{"compound": "gallium mononitride (GaN)", "system": "Ga-site Mn next to interstitial H, charge +1, spin 2, about Cs symmetry, nucleus: Ga with 4 N at 1.94 to 1.97 Å, 3.34 Å from the atom with the most spin, mean of 2 alike", "method": "DD-PBE0 on HSE06 geometries", "quadrupole coupling eQVzz/h of ⁶⁹Ga [MHz]": 7.17, "net spin on the atom (in its Voronoi cell) [electrons]": 0.010}
{"compound": "amorphous GeS2 network", "system": "reaction Ge-S + NH3 → Ge-NH2 + H-S of one molecule with one Ge-S bond, at one Ge–S–Ge linkage of 89°, 2.42 Å breaking bond selected for a low-energy final state, target Ge bonded to 2 S, leaving S to 2 Ge", "method": "transition-state theory on r2SCAN+rVV10", "remark": "not checked against measurements; a learned potential made the glass; may be several orders of magnitude too high; the highest of 2 saddles; no tunnelling or back reaction", "log10 of the rate constant in s⁻¹ (once the molecule is beside the bond, 25 °C)": 0.3}
{"compound": "(101) face of alpha-cristobalite SiO2 carrying 4.9 hydroxyls per square nanometre as single silanols", "system": "C atom (in C10H28GeO2SbSi2; bonded to 3 H and Si; one of 6 alike) of the adsorbed product of the step O-Ge(OEt)3* + Sb(SiMe3)3 → O-Ge(OEt)2(Sb(SiMe3)2)* + SiMe3(OEt) (earlier: Ge(OEt)4 binds at O-H and loses OEt as EtOH), θ = 0.61 nm⁻²", "method": "r2SCAN ΔSCF on r2SCAN+rVV10 geometries", "remark": "its lab check passed, but had no case like this; the product may have lower forms; less sure, as electrons probably drifted into a level that the hole pulls down", "core-level C 1s binding energy (from the vacuum level of the adsorbate-free surface, calibrated to one measured line) [eV]": 289.67}
{"compound": "rutile tin(IV) oxide", "system": "Sn-site Zn, spin-polarized, total moment 2 μB at charge state 0 and 1 μB at charge state -1", "method": "HISS", "remark": "the same atoms are lower as another defect", "mass-weighted displacement ΔQ between the charge states (0/-1) [amu^½ Å]": 3.52, "largest displacement of an atom between the charge states (0/-1) [Å]": 0.20}
{"compound": "5-fold site on the ScF3(100) surface", "system": "ligand transfer F* + SiBr4 → Br* + SiFBr3, which hands Br to a top Sc atom (originally bonded to 5 F), A = 1.62 nm² per surface cell", "method": "ωB97M-V//r2SCAN+rVV10", "remark": "not checked against measurements", "energy of the most strongly bound state found (relative to the separated reactants) [eV]": -1.44, "reaction energy (from the most strongly bound state found to the separated products) [eV]": 0.82}
{"compound": "aluminium nitride (AlN)", "system": "Al-site Ti, charge -1, spin 1, about C3v symmetry, nucleus: N with 4 Al at 1.89 Å, 4.26 Å from the atom with the most spin, mean of 6 alike", "method": "DD-PBE0 on HSE06 geometries", "isotropic ¹⁴N hyperfine coupling a [MHz]": 0.42, "axial ¹⁴N hyperfine coupling b (A∥ = a + 2b) [MHz]": 0.07, "quadrupole coupling eQVzz/h of ¹⁴N [MHz]": -0.18, "net spin on the atom (in its Voronoi cell) [electrons]": 0.002}
{"compound": "V_N+H defect near the interface of a pseudomorphic Al0.25Ga0.75N film on GaN(0001)", "system": "1.6 Å into the Al0.25Ga0.75N from interface 2, the N face, (000-1), of GaN against Al0.25Ga0.75N", "method": "HSE06 hybrid DFT", "remark": "one site in one model; shallow levels aren't counted; the passivant doesn't stay bonded at the defect", "stable charge with the Fermi level at the VBM of GaN [e]": 2, "stable charge with the Fermi level at the CBM of GaN [e]": 0.00}
{"compound": "diffusion of the pair of substitutional P and a vacancy on Ni sites along the Σ3 (111)[1-10] symmetric tilt grain boundary in CsCl-type NiAl", "method": "RPBE", "remark": "not checked against measurements; a path might leave an antisite behind; a lower path may exist", "migration barrier (along [1-10]) [eV]": 1.77, "migration barrier (along [11-2]) [eV]": 1.77, "migration barrier in the easiest direction minus the bulk's [eV]": -0.04, "migration barrier in the easiest direction minus the bulk's, plus the segregation energy [eV]": -1.39}
{"compound": "amorphous form of Ga2O3", "system": "O atom (bonded to 4 Ga; 3.63 Å from the defect) at an O vacancy (charge 0; the missing O was bonded to 3 Ga; nearest metals Ga at 1.7 Å, Ga at 1.7 Å, Ga at 2.1 Å, Ga at 3.1 Å and Ga at 3.2 Å)", "method": "LAK on r2SCAN geometries", "remark": "such values missed their lab check; a learned potential made the glass; the sign means little, as η is near 1", "quadrupole coupling C_Q of ¹⁷O [MHz]": -2.20}
{"compound": "a-Ga-Zn-O (cation ratio Ga:Zn = 2:1)", "system": "O atom (bonded to 2 Ga and 1 Zn; 2.98 Å from the defect) at an O vacancy holding one H (charge +1; as H on metal; the missing O was bonded to 3 Ga; nearest metals Ga at 1.7 Å, Ga at 2.1 Å, Ga at 3.0 Å, Ga at 3.0 Å and Zn at 3.1 Å)", "method": "r2SCAN meta-GGA", "remark": "such values missed their lab check; a learned potential made the glass", "quadrupole coupling C_Q of ¹⁷O [MHz]": 4.01, "field-gradient asymmetry η": 0.63}
{"compound": "amorphous In-Ga-Zn-O (In:Ga:Zn = 3:2:1)", "system": "O atom (bonded to 3 In and 1 Zn; 3.39 Å from the defect) at an O vacancy holding one H (charge +1; as H on metal; the missing O was bonded to 4 In; nearest metals In at 2.0 Å, In at 2.2 Å, In at 2.2 Å, In at 2.3 Å and Ga at 3.3 Å)", "method": "HSE06 on r2SCAN geometries", "remark": "such values missed their lab check; a learned potential made the glass; the sign means little, as η is near 1", "quadrupole coupling C_Q of ¹⁷O [MHz]": -1.40}
{"compound": "dissociation step *Al(CH3)Cl → *AlCl + *CH3 on the (110) facet of RuAl terminated by both Al and Ru", "method": "rev-vdW-DF2", "remark": "this method puts whole depositions too far uphill", "reaction energy (each species adsorbed separately) [eV]": -0.10}